Calculations on the Y-Cu-Au-Ga compound YCuAuGa2 [#129] with r²SCAN yield a nearest neighbours (Cu–Ga) of 2.32 Å, a nearest neighbours (Au–Ga) of 2.60 Å and a nearest neighbours (Y–Ga) of 3.18 Å. With r²SCAN, we obtain for the Ba-Mg-Ag compound Ba2Mg12Ag7 [#174] a nearest neighbours (Mg–Ag) of 2.66 Å, a nearest neighbours (Ba–Mg) of 3.58 Å and a nearest neighbours (Ba–Ag) of 3.60 Å. Calculations on Ag6BrCl5 [P3m1] with r2SCAN+rVV10 yield a nearest neighbours (Ag–Cl) of 2.58 Å and a nearest neighbours (Ag–Br) of 2.61 Å. With r²SCAN, we obtain for titanium molybdenum nitride (TiMoN) [#129] a nearest neighbours (Ti–N) of 2.06 Å and a nearest neighbours (Mo–N) of 2.11 Å. With r2SCAN+U, we obtain for MnSc2TeO8 [#65] a nearest neighbours (Mn–O) of 1.87 Å, a nearest neighbours (Te–O) of 1.90 Å and a nearest neighbours (Sc–O) of 2.02 Å. Calculations on Yb(CO3)(OH) [#19] with r²SCAN yield a nearest neighbours (H–O) of 0.97 Å, a nearest neighbours (C–O) of 1.27 Å and a nearest neighbours (Yb–O) of 2.23 Å. Calculations on radium hafnium tin oxide (Ra2HfSnO6) [#225] with r²SCAN yield a nearest neighbours (Hf–O) of 2.10 Å, a nearest neighbours (Sn–O) of 2.10 Å and a nearest neighbours (Ra–O) of 2.97 Å. With r²SCAN, we obtain for strontium rhodium silicide (Sr2RhSi3) [#69] a nearest neighbours (Rh–Si) of 2.33 Å and a nearest neighbours (Sr–Si) of 3.31 Å. With r²SCAN, we obtain for the Ir-Zn-Ga compound Ir2Zn2Ga [#127] a nearest neighbours (Ir–Ga) of 2.41 Å and a nearest neighbours (Ir–Zn) of 2.63 Å. With r2SCAN+U, we obtain for Cs2LaNp3O12 [C2/m] a nearest neighbours (Np–O) of 1.92 Å, a nearest neighbours (La–O) of 2.42 Å and a nearest neighbours (Cs–O) of 3.30 Å. With r²SCAN, we obtain for MnRu2As [Fm-3m] a nearest neighbours (Mn–Ru) of 2.60 Å and a nearest neighbours (Ru–As) of 2.60 Å. Calculations on PbMnPuO6 [P-31c] with r²SCAN yield a nearest neighbours (Mn–O) of 1.90 Å, a nearest neighbours (Pu–O) of 2.06 Å and a nearest neighbours (Pb–O) of 2.53 Å. Calculations on FrHPo [#38] with r2SCAN+rVV10 yield a nearest neighbours (H–H) of 0.75 Å, a nearest neighbours (Po–Po) of 3.23 Å and a nearest neighbours (Fr–H) of 3.28 Å. With r²SCAN, we obtain for Rh2TaGe [I4/mmm] a nearest neighbours (Rh–Ge) of 2.74 Å and a nearest neighbours (Rh–Ta) of 2.74 Å. Calculations on hafnium zirconium germanide (HfZr3Ge2) [#42] with r²SCAN yield a nearest neighbours (Ge–Ge) of 2.69 Å, a nearest neighbours (Hf–Ge) of 2.84 Å and a nearest neighbours (Zr–Ge) of 2.84 Å. Calculations on the Rh-Pt-Zn compound Rh2Pt2Zn [#12] with r²SCAN yield a nearest neighbours (Rh–Zn) of 2.67 Å and a nearest neighbours (Rh–Pt) of 2.70 Å. Calculations on lithium barium rhenium nitride (Li3BaReN3) [#148] with r²SCAN yield a nearest neighbours (Re–N) of 1.87 Å, a nearest neighbours (Li–N) of 2.07 Å and a nearest neighbours (Ba–N) of 2.82 Å. Calculations on Tl2BiSbTe4 [#10] with r2SCAN+rVV10 yield a nearest neighbours (Sb–Te) of 3.10 Å, a nearest neighbours (Bi–Te) of 3.14 Å and a nearest neighbours (Tl–Te) of 3.35 Å. Calculations on WPt5Cu2 [I4/mmm] with r²SCAN yield a nearest neighbours (Pt–Cu) of 2.65 Å, a nearest neighbours (Pt–Pt) of 2.74 Å and a nearest neighbours (W–Pt) of 2.74 Å. Calculations on calcium rhenium fluoride (CaReF6) [#148] with r²SCAN yield a nearest neighbours (Re–F) of 1.96 Å and a nearest neighbours (Ca–F) of 2.25 Å. With r2SCAN+rVV10, we obtain for yttrium tin telluride (Y6SnTe5) [#12] a nearest neighbours (Y–Sn) of 2.99 Å and a nearest neighbours (Y–Te) of 3.08 Å. With r²SCAN, we obtain for titanium rhodium silicide (TiRhSi) [#189] a nearest neighbours (Rh–Si) of 2.39 Å and a nearest neighbours (Ti–Si) of 2.65 Å. With r2SCAN+rVV10, we obtain for cesium lithium neptunium telluride (CsLiNpTe3) [#63] a nearest neighbours (Li–Te) of 2.73 Å, a nearest neighbours (Np–Te) of 3.06 Å and a nearest neighbours (Cs–Te) of 3.81 Å. With r²SCAN, we obtain for NiPt3Al4 [R3] a nearest neighbours (Ni–Al) of 2.51 Å and a nearest neighbours (Pt–Al) of 2.51 Å. Calculations on the Co-Ru-Al compound CoRu2Al3 [#123] with r²SCAN yield a nearest neighbours (Co–Al) of 2.51 Å and a nearest neighbours (Ru–Al) of 2.55 Å. With r2SCAN+rVV10, we obtain for caesium antimonide [#194] a nearest neighbours (Cs–Sb) of 3.78 Å and a nearest neighbours (Cs–Cs) of 3.84 Å. Calculations on C16H28N10O10Zn [#2] with r2SCAN+rVV10 yield a nearest neighbours (O–H) of 0.97 Å, a nearest neighbours (C–H) of 1.08 Å, a nearest neighbours (C–O) of 1.25 Å, a nearest neighbours (N–N) of 1.31 Å, a nearest neighbours (C–N) of 1.32 Å and a nearest neighbours (Zn–O) of 2.10 Å. Calculations on thallium copper neptunium oxide (Tl2CuNp3O12) [#2] with r2SCAN+U yield a nearest neighbours (Np–O) of 1.82 Å, a nearest neighbours (Cu–O) of 1.92 Å and a nearest neighbours (Tl–O) of 2.74 Å. With r²SCAN, we obtain for actinium scandium magnesium germanide (AcScMgGe2) [#119] a nearest neighbours (Mg–Ge) of 2.76 Å, a nearest neighbours (Sc–Ge) of 2.76 Å and a nearest neighbours (Ac–Ge) of 3.45 Å. Calculations on Sr2Pd4Zn3Ga [P-4m2] with r²SCAN yield a nearest neighbours (Pd–Ga) of 2.54 Å, a nearest neighbours (Pd–Zn) of 2.54 Å and a nearest neighbours (Sr–Zn) of 3.30 Å. Calculations on yttrium bismuth selenide (Y5BiSe4) [#12] with r2SCAN+rVV10 yield a nearest neighbours (Y–Se) of 2.85 Å and a nearest neighbours (Y–Bi) of 3.05 Å. Calculations on copper gallium germanide (Cu6GaGe) [#187] with r²SCAN yield a nearest neighbours (Cu–Cu) of 2.56 Å, a nearest neighbours (Cu–Ga) of 2.58 Å and a nearest neighbours (Cu–Ge) of 2.58 Å.